r2SCAN+rVV10 predicts that orthorhombic GeO4Ti (space group Cmmm, #65) has a heat of formation of -2.63 eV atom⁻¹.